Calculated properties

1. Pb2VCl6 (C2/m): rVV10 enthalpy of formation -1.3 eV/atom
2. Al2PtTi (P4/mmm): RPA@r2SCAN enthalpy of formation -0.7 eV/atom
3. Tl3YLa2S3TeSe2 (P1): r2SCAN meta-GGA enthalpy of formation -1.6 eV/atom
4. Au2SiTe3 (Cmc21): LAK (remark: doubtful: it includes the strain energy of another functional's geometry) enthalpy of formation -0.1 eV/atom
5. Cd2GeSiAs3P (P1): r2SCAN meta-GGA enthalpy of formation -0.2 eV/atom
6. NiMn2Cr (Fm-3m): OFR2 (remark: doubtful) enthalpy of formation 0.0 eV/atom
7. Rb2NiBr5 (I4mm): r2SCAN meta-GGA enthalpy of formation -1.4 eV/atom
8. Ge2Sn (P4/nmm): HSE06 hybrid DFT (remark: doubtful: it includes the strain energy of another functional's geometry) enthalpy of formation 0.4 eV/atom
9. ScInO2 (R-3m): HSE06 hybrid DFT enthalpy of formation -1.7 eV/atom
10. Ge2MnTe4 (C2/m): r2SCAN+rVV10 (remark: doubtful: it includes the strain energy of another functional's geometry) enthalpy of formation -0.1 eV/atom
11. Al3AgLa3Ge2 (P-62m): DFT (PBEsol) enthalpy of formation -0.6 eV/atom
12. Be2TeSe (Cmmm): r2SCAN+D3(BJ) enthalpy of formation -0.6 eV/atom